Simulation summary

pristine GaAs(110), surface Ga atom (bonded to 3 As, and to C of the adsorbate; 0.3 Å below the adsorbate-free surface's top heavy atom) beside intact adsorbed MgCp2, coverage 0.74 per nm² / r²SCAN ΔSCF on r²SCAN+rVV10 geometries (remark: its lab check passed, but had no case like this; partly dissociated, with a bond stretched by over 18%) / Ga 2p3/2 binding energy shift relative to the substrate peak: -0.07 eV / initial-state component of the Ga 2p3/2 binding energy shift with respect to the substrate line: -0.28 eV / final-state (screening) contribution to the Ga 2p3/2 binding energy shift from the substrate line: 0.21 eV